At the r²SCAN+rVV10 level, NO on an amorphous SiO2 surface with an Si-CH3 density of 4.1 nm⁻² (molecular adsorbate, areal density 0.69 nm⁻²) (remark: not checked against measurements; one small patch, and a learned potential made the glass; at best metastable, as a reacted form is lower in r2SCAN+rVV10) shows an adsorbate binding energy E_b (more negative = stronger binding) of -0.24 eV.